DFT results

Task: estimate the r²SCAN+rVV10 with HSE06 band edges result for Co_Cu in monoclinic Cu2CdGeTeSe3 [Cm] (remark: further charges may be stable).
Answer: number of singly occupied orbitals in the +1 charge state 3 and number of singly occupied orbitals in the 0 charge state 2

Task: estimate the r²SCAN with HSE06 band edges result for H_i in orthorhombic RbCu2VS4 [Ama2].
Answer: number of singly occupied orbitals in the +1 charge state 0.00 and number of singly occupied orbitals in the 0 charge state 1

Task: estimate the r²SCAN with HSE06 band edges result for Ti_Ta in rhombohedral NaBa3TaO6 [R-3c].
Answer: number of singly occupied orbitals in the +1 charge state 0.00, number of singly occupied orbitals in the 0 charge state 1 and number of singly occupied orbitals in the -1 charge state 0.00

Q: What does r²SCAN+rVV10 with HSE06 band edges give for N_As in orthorhombic Ba2SrAs4 [Fdd2] (site 16b at 0.09 0.33 1.0)?
A: The number of singly occupied orbitals in the +1 charge state is 1 and the number of singly occupied orbitals in the 0 charge state is 0.00.

Task: estimate the r²SCAN with HSE06 band edges result for V_As in tetragonal ordered AlAs0.5P0.5 [P-4m2] (remark: further charges may be stable).
Answer: number of singly occupied orbitals in the +3 charge state 0.00, number of singly occupied orbitals in the +1 charge state 0.00, number of singly occupied orbitals in the 0 charge state 1 and number of singly occupied orbitals in the -1 charge state 0.00

Task: estimate the r²SCAN with HSE06 band edges result for Al on Zn's site in Rb2ZnH4 [Pnma].
Answer: number of singly occupied orbitals in the +1 charge state 0.00, number of singly occupied orbitals in the 0 charge state 1 and number of singly occupied orbitals in the -1 charge state 0.00

Q: What does r²SCAN+rVV10 with HSE06 band edges give for V_Cl in triclinic NbSe2Cl2 [P-1] (site 2i at 0.42 0.85 0.22)?
A: The number of singly occupied orbitals in the +1 charge state is 0.00, the number of singly occupied orbitals in the 0 charge state is 1 and the number of singly occupied orbitals in the -1 charge state is 0.00.

Task: estimate the r²SCAN with HSE06 band edges result for Nb on W's site in Sr3W2O9 [C2/c] (remark: further charges may be stable).
Answer: number of singly occupied orbitals in the +2 charge state 1, number of singly occupied orbitals in the 0 charge state 1 and number of singly occupied orbitals in the -1 charge state 0.00

Task: estimate the r²SCAN with HSE06 band edges result for F on O's site in ZnC2O4 [P21/c] (site 4e at 0.2 0.2 0.82) (remark: further charges may be stable).
Answer: number of singly occupied orbitals in the +1 charge state 0.00, number of singly occupied orbitals in the 0 charge state 1 and number of singly occupied orbitals in the -1 charge state 0.00

Q: What does r²SCAN with HSE06 band edges give for Ti_Nb in orthorhombic Cu3NbSe2S2 [Cmm2]?
A: The number of singly occupied orbitals in the 0 charge state is 1 and the number of singly occupied orbitals in the -1 charge state is 0.00.

Q: What does r²SCAN with HSE06 band edges give for Li on Cd's site in Cd2(SO4)(OH)2 [C2/c] (remark: further charges may be stable)?
A: The number of singly occupied orbitals in the 0 charge state is 1 and the number of singly occupied orbitals in the -1 charge state is 0.00.

Task: estimate the r²SCAN+rVV10 with HSE06 band edges result for Ni_Li in tetragonal Rb5LiO2Te [P4/mmm] (remark: further charges may be stable; Its formation energy is below zero at every Fermi level, so either the crystal takes up this defect in bulk, or a competing phase that would limit it isn't listed).
Answer: number of singly occupied orbitals in the +1 charge state 2 and number of singly occupied orbitals in the 0 charge state 1

Q: What does r²SCAN with HSE06 band edges give for Na_Ta in B-tantala?
A: The number of singly occupied orbitals in the 0 charge state is 0.00, the number of singly occupied orbitals in the -1 charge state is 1, the number of singly occupied orbitals in the -2 charge state is 0.00 and the number of singly occupied orbitals in the -4 charge state is 0.00.

Task: estimate the r²SCAN with HSE06 band edges result for V_O in tetragonal ordered Sn0.5Ge0.5O2 [I4_1md] (site 8b at 0 0.19 0.73).
Answer: number of singly occupied orbitals in the +2 charge state 0.00, number of singly occupied orbitals in the +1 charge state 1 and number of singly occupied orbitals in the 0 charge state 0.00

Task: estimate the r²SCAN with HSE06 band edges result for O_F in orthorhombic palladium tetrafluoride [Fdd2] (site 16b at 0.11 0.09 0.26).
Answer: number of singly occupied orbitals in the +1 charge state 0.00, number of singly occupied orbitals in the 0 charge state 1 and number of singly occupied orbitals in the -1 charge state 0.00

Q: What does r²SCAN+rVV10 with HSE06 band edges give for V_Zn in hexagonal Rb2Zn2AsP [P-6m2] (site 1f at 2/3 1/3 0.5) (remark: further charges may be stable)?
A: The number of singly occupied orbitals in the -1 charge state is 1 and the number of singly occupied orbitals in the -2 charge state is 0.00.